Simulation summary

Rh3OsPa4 [No. 25] by r2SCAN → mean Bader charge (Pa) 1.45 e, mean Bader charge (Os) -1.58 e, mean Bader charge (Rh) -1.41 e
In5RbI6 [No. 12] by r2SCAN+rVV10 → mean Bader charge (Rb) 0.81 e, mean Bader charge (In) 0.63 e, mean Bader charge (I) -0.66 e
Au4Ag5Sb [No. 2] by r2SCAN → mean Bader charge (Ag) 0.16 e, mean Bader charge (Au) -0.30 e, mean Bader charge (Sb) 0.40 e
KNI [No. 14] by r2SCAN+rVV10 → mean Bader charge (K) 0.84 e, mean Bader charge (N) -0.02 e, mean Bader charge (I) -0.82 e
InAuHf4C2 [No. 187] by r2SCAN → mean Bader charge (Hf) 1.71 e, mean Bader charge (Au) -1.37 e, mean Bader charge (In) -0.94 e, mean Bader charge (C) -2.27 e
Mg2BaAs2 [No. 139] by r2SCAN+rVV10 → mean Bader charge (Ba) 1.41 e, mean Bader charge (Mg) 1.58 e, mean Bader charge (As) -2.28 e
IrMg3Ba [No. 221] by r2SCAN → mean Bader charge (Ba) 1.09 e, mean Bader charge (Mg) 1.24 e, mean Bader charge (Ir) -4.82 e
ZrInTlSe3 [No. 11] by r2SCAN+rVV10 → mean Bader charge (Tl) 0.53 e, mean Bader charge (In) 0.64 e, mean Bader charge (Zr) 2.02 e, mean Bader charge (Se) -1.06 e
RuTaBaAs2 [No. 119] by r2SCAN → mean Bader charge (Ba) 1.32 e, mean Bader charge (Ta) 1.36 e, mean Bader charge (Ru) -0.49 e, mean Bader charge (As) -1.10 e
PS5Cl [No. 1] by r2SCAN+rVV10 → mean Bader charge (P) 1.80 e, mean Bader charge (S) -0.25 e, mean Bader charge (Cl) -0.56 e
C14H18O10S2 [No. 2] by r2SCAN+rVV10 → mean Bader charge (C) 0.43 e, mean Bader charge (H) 0.22 e, mean Bader charge (O) -1.25 e, mean Bader charge (S) 1.24 e
Pd7Ge2Te [I4/mmm] by r2SCAN → mean Bader charge (Pd) -0.18 e, mean Bader charge (Ge) 0.53 e, mean Bader charge (Te) 0.18 e
In3RuSc2 [No. 194] by r2SCAN → mean Bader charge (Sc) 1.42 e, mean Bader charge (Ru) -1.36 e, mean Bader charge (In) -0.50 e
Rh5FeSc6 [No. 71] by r2SCAN → mean Bader charge (Sc) 1.53 e, mean Bader charge (Fe) -1.08 e, mean Bader charge (Rh) -1.63 e
ZrHf2Ca3P6 [No. 12] by r2SCAN → mean Bader charge (Ca) 1.42 e, mean Bader charge (Hf) 1.98 e, mean Bader charge (Zr) 1.93 e, mean Bader charge (P) -1.69 e
In2RuCe [No. 63] by r2SCAN → mean Bader charge (Ce) 1.17 e, mean Bader charge (Ru) -0.95 e, mean Bader charge (In) -0.11 e
RhNiSc2 [No. 123] by r2SCAN → mean Bader charge (Sc) 1.53 e, mean Bader charge (Ni) -1.43 e, mean Bader charge (Rh) -1.63 e
Pa4PuO10 [R-3m] by r2SCAN → mean Bader charge (Pa) 2.77 e, mean Bader charge (Pu) 2.15 e, mean Bader charge (O) -1.32 e
DyPmK2Se4 [No. 10] by r2SCAN+rVV10 → mean Bader charge (K) 0.80 e, mean Bader charge (Pm) 1.88 e, mean Bader charge (Dy) 1.90 e, mean Bader charge (Se) -1.34 e
BiRb3Sb2O6 [No. 164] by r2SCAN → mean Bader charge (Rb) 0.84 e, mean Bader charge (Bi) 2.06 e, mean Bader charge (Sb) 1.71 e, mean Bader charge (O) -1.33 e
Cu4Pd5Ni [No. 123] by r2SCAN → mean Bader charge (Ni) 0.35 e, mean Bader charge (Pd) -0.27 e, mean Bader charge (Cu) 0.25 e
ScCe2Rb3S6 [No. 12] by r2SCAN+rVV10 → mean Bader charge (Rb) 0.80 e, mean Bader charge (Ce) 1.88 e, mean Bader charge (Sc) 1.91 e, mean Bader charge (S) -1.34 e
Sr5Ga2Bi [I4/mcm] by r2SCAN → mean Bader charge (Sr) 1.22 e, mean Bader charge (Ga) -1.87 e, mean Bader charge (Bi) -2.25 e
Fe8Mn [No. 139] by r2SCAN → mean Bader charge (Mn) 0.34 e, mean Bader charge (Fe) -0.04 e
CaNi2Al [Pmmn] by r2SCAN → mean Bader charge (Ca) 1.38 e, mean Bader charge (Ni) -1.42 e, mean Bader charge (Al) 1.46 e
La3AlS6 [Cmc21] by r2SCAN+rVV10 → mean Bader charge (La) 1.95 e, mean Bader charge (Al) 2.34 e, mean Bader charge (S) -1.37 e
MoZnTeO6 [No. 18] by r2SCAN+rVV10 → mean Bader charge (Zn) 1.42 e, mean Bader charge (Mo) 2.72 e, mean Bader charge (Te) 2.48 e, mean Bader charge (O) -1.10 e
PdAuBi [Cmcm] by r2SCAN → mean Bader charge (Pd) -0.29 e, mean Bader charge (Au) -0.31 e, mean Bader charge (Bi) 0.60 e
Ac2LaRb3Se6 [No. 12] by r2SCAN+rVV10 → mean Bader charge (Rb) 0.79 e, mean Bader charge (La) 1.87 e, mean Bader charge (Ac) 2.00 e, mean Bader charge (Se) -1.38 e
szomolnokite (FeSO4·H2O) [C2/c] by r2SCAN+U → mean Bader charge (Fe) 1.57 e, mean Bader charge (H) 0.65 e, mean Bader charge (S) 4.10 e, mean Bader charge (O) -1.39 e
MnCuSbS4 [No. 74] by r2SCAN → mean Bader charge (Cu) 0.62 e, mean Bader charge (Mn) 1.31 e, mean Bader charge (Sb) 1.50 e, mean Bader charge (S) -0.86 e
Cr3K4Cl10 [No. 139] by r2SCAN+U+rVV10 → mean Bader charge (K) 0.88 e, mean Bader charge (Cr) 1.38 e, mean Bader charge (Cl) -0.77 e